crystal; symmetry; method; remark; result
Co1 Ge2 Zr6; P-62m, #189; r2SCAN; -; bulk modulus 124 GPa
GeF2(101) on a rhombohedral Al2O3(01-12) substrate; -; r2SCAN+rVV10; -; "work of separation 1.45 J/m²; shortest distance across 1.76 Å; interface dipole -0.600 eV"
PbF2(111)/RbHoS2(0001); -; r2SCAN+rVV10 with HSE06 band edges; 4f levels left out; "valence offset (film less substrate) -4.91 eV; conduction offset (film less substrate) -2.64 eV"
NbC(100) on a Bi(0001) substrate; -; r2SCAN+rVV10; -; "work of separation 0.680 J/m²; shortest distance across 2.89 Å; contact potential -0.459 eV"
Ca3 Cd1 O12 Ti3 Zr1; P2, #3; r2SCAN; -; energy of formation -3.24 eV per atom
junction between InxAl1−xAs (x = 0.625) and Al0.25Ga0.75As0.5Sb0.5 on InP(001); -; HSE06 + SOC; -; "electron barrier from the first layer into the second 0.345 eV; hole barrier from the first layer into the second -0.434 eV; calculated first layer's gap 1.15 eV; calculated second layer's gap 1.06 eV"
junction between β-(AlxGa1−x)2O3 (x = 0.125) and β-AlxIn1−xGaO3 (x = 0.75) on β-Al0.25Ga1.75O3(−201); -; a dielectric-dependent hybrid + SOC; this method failed a lab check: barrier for holes; hole barrier from the first layer into the second -0.0737 eV
LuPd(110) on a NaCl(110) substrate; -; r2SCAN+rVV10; this method failed a lab check: work of separation; work of separation 0.634 J/m²